First-principles data

| formula | space group | method | remark | result |
|---|---|---|---|---|
| monoclinic Ba2C2Te | C2/m, No. 12 | MACE-MPA-0 (machine-learned potential) | doubtful: it relaxed to a cell whose proportions differ from the given one's by over 8% | shear modulus (Hill average) 14.51 GPa; Young's modulus (Hill average) 38.53 GPa; Poisson's ratio (Hill average) 0.327; longitudinal speed of sound in a polycrystal 3.518 km/s; transverse speed of sound in a polycrystal 1.782 km/s; elastic Debye temperature 189.4 K |
| RuRhCdSn | F-43m | PET-OMat-S (machine-learned potential) | - | shear modulus (Hill average) 65.89 GPa; Young's modulus (Hill average) 173.3 GPa; elastic constant C11 228.4 GPa; elastic constant C12 119.7 GPa; elastic constant C44 74.92 GPa; Poisson's ratio (Hill average) 0.315 |
| cubic V6RhPd | Pm-3, No. 200 | SevenNet-0 (machine-learned potential) | - | shear modulus (Hill average) 40.70 GPa; Young's modulus (Hill average) 114.9 GPa; elastic constant C11 258.5 GPa; elastic constant C12 195.6 GPa; elastic constant C44 48.39 GPa; Poisson's ratio (Hill average) 0.412 |
| monoclinic AlGa3P2Sb2 | Pm, No. 6 | DFT-PBEsol | - | shear modulus (Hill average) 37.68 GPa; Young's modulus (Hill average) 94.91 GPa; highest zone-centre vibration of the computed cell 424.3 cm⁻¹; energy of mixing from Al2PSb and Ga2PSb in the Pmc21 structure 4.234 meV/atom; Poisson's ratio (Hill average) 0.259; Vickers hardness (empirical estimate) 5.690 GPa |
| GaIn6N2As5 | R3m | PET-OMat-S (machine-learned potential) | - | shear modulus (Hill average) 25.62 GPa; Young's modulus (Hill average) 66.90 GPa; elastic constant C11 90.58 GPa; elastic constant C12 38.47 GPa; elastic constant C13 35.60 GPa; elastic constant C33 119.0 GPa |
| monoclinic Ba2SrLa3N3O3 | Cm, No. 8 | MACE-MPA-0+D3(BJ) (machine-learned potential) | - | shear modulus (Hill average) 47.88 GPa; Young's modulus (Hill average) 122.8 GPa; highest zone-centre vibration of the computed cell 430.3 cm⁻¹; energy of mixing from BaLaNO and SrLaNO in the R3m structure 3.782 meV/atom; Poisson's ratio (Hill average) 0.282; longitudinal speed of sound in a polycrystal 4.990 km/s |
| cubic Co2CuAl | Fm-3m, No. 225 | MACE-MPA-0 (machine-learned potential) | - | shear modulus (Hill average) 64.92 GPa; Young's modulus (Hill average) 172.9 GPa; elastic constant C11 203.8 GPa; elastic constant C12 154.8 GPa; elastic constant C44 121.6 GPa; Poisson's ratio (Hill average) 0.332 |
| trigonal Be2CdZnO4 | P3m1, No. 156 | DFT-PBEsol | - | shear modulus (Hill average) 43.40 GPa; Young's modulus (Hill average) 118.5 GPa; elastic constant C11 189.0 GPa; elastic constant C12 96.56 GPa; elastic constant C13 105.9 GPa |
| LiNaSO4 | I-4 | PBEsol+D3 | - | shear modulus (Hill average) 9.48 GPa; Young's modulus (Hill average) 26.32 GPa; elastic constant C11 58.20 GPa; elastic constant C12 31.12 GPa; elastic constant C13 34.01 GPa |
| K2Li2SeTe | P4mm | PET-OMat-S (machine-learned potential) | - | shear modulus (Hill average) 13.58 GPa; Young's modulus (Hill average) 33.52 GPa; elastic constant C11 43.01 GPa; elastic constant C12 8.45 GPa; elastic constant C13 13.63 GPa; elastic constant C33 32.59 GPa |
| hexagonal Ba2AuCuP2 | P-6m2, No. 187 | PET-OMat-S (machine-learned potential) | - | shear modulus (Hill average) 30.63 GPa; Young's modulus (Hill average) 78.29 GPa; elastic constant C11 107.7 GPa; elastic constant C12 39.22 GPa; elastic constant C13 39.12 GPa; elastic constant C33 82.86 GPa |
| rhombohedral ZnHfO3 | R-3, No. 148 | DFT-PBEsol | - | shear modulus (Hill average) 39.80 GPa; Young's modulus (Hill average) 110.7 GPa; elastic constant C11 298.6 GPa; elastic constant C12 167.6 GPa; elastic constant C13 101.2 GPa; elastic constant C33 222.4 GPa |
| tetragonal Li2MgGeSe4 | I-4, No. 82 | PET-OMat-S+D3(BJ) (machine-learned potential) | - | shear modulus (Hill average) 13.98 GPa; Young's modulus (Hill average) 37.21 GPa; elastic constant C11 48.15 GPa; elastic constant C12 27.36 GPa; elastic constant C13 32.75 GPa; elastic constant C33 49.30 GPa |
| monoclinic CdZn4Al2 | C2/m, No. 12 | PET-OMAD-S (machine-learned potential) | - | shear modulus (Hill average) 18.58 GPa; Young's modulus (Hill average) 51.24 GPa; Poisson's ratio (Hill average) 0.379; longitudinal speed of sound in a polycrystal 3.920 km/s; transverse speed of sound in a polycrystal 1.731 km/s; elastic Debye temperature 229.1 K |
| Ga4PN2Sb | P-4m2 | MACE-MPA-0 (machine-learned potential) | - | shear modulus (Hill average) 22.51 GPa; Young's modulus (Hill average) 60.86 GPa; elastic constant C11 100.8 GPa; elastic constant C12 50.71 GPa; elastic constant C13 55.07 GPa; elastic constant C33 92.09 GPa |
| rhombohedral FrScSe2 | R-3m, No. 166 | PET-MAD-S 1.6+D3(BJ) (machine-learned potential) | - | shear modulus (Hill average) 24.52 GPa; Young's modulus (Hill average) 61.34 GPa; elastic constant C11 74.56 GPa; elastic constant C12 21.57 GPa; elastic constant C13 21.82 GPa; elastic constant C33 90.83 GPa |
| trigonal Mg3LaAl8 | P3m1, No. 156 | MACE-MPA-0 (machine-learned potential) | - | shear modulus (Hill average) 23.24 GPa; Young's modulus (Hill average) 62.17 GPa; elastic constant C11 90.34 GPa; elastic constant C12 48.24 GPa; elastic constant C13 47.09 GPa; elastic constant C33 110.7 GPa |
| tetragonal Sc2TiGaC | P4/mmm, No. 123 | PET-OMat-S (machine-learned potential) | - | shear modulus (Hill average) 88.79 GPa; Young's modulus (Hill average) 211.0 GPa; elastic constant C11 247.0 GPa; elastic constant C12 24.39 GPa; elastic constant C13 51.80 GPa; elastic constant C33 269.1 GPa |
| monoclinic K2ScInO4 | P2/m, No. 10 | SevenNet-0 (machine-learned potential) | - | shear modulus (Hill average) 46.93 GPa; Young's modulus (Hill average) 119.8 GPa; Poisson's ratio (Hill average) 0.276; longitudinal speed of sound in a polycrystal 5.937 km/s; transverse speed of sound in a polycrystal 3.301 km/s; elastic Debye temperature 448.3 K |
| TaNb2P3 | Imm2 | SevenNet-l3i5+D3(BJ) (machine-learned potential) | - | shear modulus (Hill average) 105.1 GPa; Young's modulus (Hill average) 267.7 GPa; Poisson's ratio (Hill average) 0.274; longitudinal speed of sound in a polycrystal 6.416 km/s; transverse speed of sound in a polycrystal 3.583 km/s; elastic Debye temperature 475.9 K |
| tetragonal ScZnIn2 | P4/mmm, No. 123 | PET-OMat-S (machine-learned potential) | - | shear modulus (Hill average) 32.63 GPa; Young's modulus (Hill average) 83.21 GPa; elastic constant C11 104.8 GPa; elastic constant C12 46.33 GPa; elastic constant C13 37.91 GPa; elastic constant C33 101.4 GPa |
| cubic BaPbGe2O6 | Fm-3m, No. 225 | MACE-MPA-0 (machine-learned potential) | - | shear modulus (Hill average) 90.47 GPa; Young's modulus (Hill average) 228.2 GPa; elastic constant C11 225.9 GPa; elastic constant C12 125.5 GPa; elastic constant C44 134.1 GPa; Poisson's ratio (Hill average) 0.261 |
| cubic Ni4In5Sn3 | P-43m, No. 215 | MACE-MPA-0 (machine-learned potential) | - | shear modulus (Hill average) 37.37 GPa; Young's modulus (Hill average) 95.70 GPa; highest zone-centre vibration of the computed cell 184.5 cm⁻¹; energy of mixing from NiSn2 and NiIn2 in the Fm-3m structure -32.18 meV/atom; Poisson's ratio (Hill average) 0.280; longitudinal speed of sound in a polycrystal 3.917 km/s |
| MgFe2SiP | I4mm | SevenNet-l3i5 (machine-learned potential) | - | shear modulus (Hill average) 47.08 GPa; Young's modulus (Hill average) 128.4 GPa; elastic constant C11 241.1 GPa; elastic constant C12 144.9 GPa; elastic constant C13 113.5 GPa; elastic constant C33 206.9 GPa |
| Pd5AgS | P4/mmm | DFT-HSE06 | - | shear modulus (Hill average) 31.98 GPa; Young's modulus (Hill average) 89.52 GPa; elastic constant C11 196.4 GPa; elastic constant C12 157.9 GPa; elastic constant C13 103.4 GPa; elastic constant C33 221.0 GPa |
| tetragonal LiPbP | P4/nmm, No. 129 | DFT-PBEsol | - | shear modulus (Hill average) 26.35 GPa; Young's modulus (Hill average) 67.63 GPa; elastic constant C11 95.56 GPa; elastic constant C12 34.27 GPa; elastic constant C13 28.71 GPa |
| monoclinic K3MgZnBiO6 | C2, No. 5 | PET-OMat-S (machine-learned potential) | - | shear modulus (Hill average) 41.74 GPa; Young's modulus (Hill average) 106.9 GPa; Poisson's ratio (Hill average) 0.281; longitudinal speed of sound in a polycrystal 5.256 km/s; transverse speed of sound in a polycrystal 2.902 km/s; elastic Debye temperature 396.7 K |
| Lu3Sc3TaO12 | R3 | MACE-MPA-0 (machine-learned potential) | - | shear modulus (Hill average) 68.95 GPa; Young's modulus (Hill average) 180.1 GPa; highest zone-centre vibration of the computed cell 738.2 cm⁻¹; energy of mixing from Sc6TaO12 and Lu6TaO12 in the R-3 structure 1.438 meV/atom; Poisson's ratio (Hill average) 0.306; longitudinal speed of sound in a polycrystal 5.807 km/s |
| triclinic Zn9AlGa2 | P-1, No. 2 | PET-OMat-S (machine-learned potential) | doubtful: it relaxed to a cell whose proportions differ from the given one's by over 8% | shear modulus (Hill average) 10.96 GPa; Young's modulus (Hill average) 30.52 GPa; highest zone-centre vibration of the computed cell 282.8 cm⁻¹; energy of mixing from Zn3Al and Zn3Ga in the C2/m structure 0.390 meV/atom; Poisson's ratio (Hill average) 0.392; longitudinal speed of sound in a polycrystal 3.086 km/s |
| tetragonal CaLaRh2 | P4/mmm, No. 123 | DFT-PBEsol | - | shear modulus (Hill average) 17.64 GPa; Young's modulus (Hill average) 49.34 GPa; elastic constant C11 112.2 GPa; elastic constant C12 86.69 GPa; elastic constant C13 60.20 GPa; elastic constant C33 100.9 GPa |
| cubic Ti6PdIn | Pm-3, No. 200 | PET-OMAD-S (machine-learned potential) | - | shear modulus (Hill average) 52.78 GPa; Young's modulus (Hill average) 138.3 GPa; elastic constant C11 204.5 GPa; elastic constant C12 79.90 GPa; elastic constant C44 47.25 GPa; Poisson's ratio (Hill average) 0.310 |
| trigonal Pd9Ag2Au | P-3m1, No. 164 | PET-OMat-S (machine-learned potential) | - | shear modulus (Hill average) 44.54 GPa; Young's modulus (Hill average) 121.7 GPa; highest zone-centre vibration of the computed cell 200.8 cm⁻¹; energy of mixing from Pd3Ag and Pd3Au in the Pm-3m structure -1.721 meV/atom; Poisson's ratio (Hill average) 0.366; longitudinal speed of sound in a polycrystal 4.204 km/s |